[DFT (r2SCAN)] hexagonal Zr3ZnC2 (space group P6_3/mmc): imaginary part of the interband dielectric function at 3 eV = 15, imaginary part of the interband dielectric function at 5 eV = 8.1
[DFT (r2SCAN)] Sr2Zn3 (space group Cmcm): imaginary part of the interband dielectric function at 0.5 eV = 77, imaginary part of the interband dielectric function at 0.75 eV = 35, imaginary part of the interband dielectric function at 1 eV = 25, imaginary part of the interband dielectric function at 1.25 eV = 24, imaginary part of the interband dielectric function at 1.5 eV = 16, imaginary part of the interband dielectric function at 2 eV = 8.2
[DFT (r2SCAN)] orthorhombic Sc5Pd2 (space group Cccm): imaginary part of the interband dielectric function at 0.5 eV = 42, imaginary part of the interband dielectric function at 0.75 eV = 31, imaginary part of the interband dielectric function at 1 eV = 29, imaginary part of the interband dielectric function at 1.25 eV = 31, imaginary part of the interband dielectric function at 1.5 eV = 32, imaginary part of the interband dielectric function at 2 eV = 17
[DFT (r2SCAN)] hexagonal SrNbGe3 (space group P6_3/mmc): imaginary part of the interband dielectric function at 0.5 eV = 24, imaginary part of the interband dielectric function at 0.75 eV = 30, imaginary part of the interband dielectric function at 1 eV = 25, imaginary part of the interband dielectric function at 1.25 eV = 18, imaginary part of the interband dielectric function at 1.5 eV = 25, imaginary part of the interband dielectric function at 2 eV = 21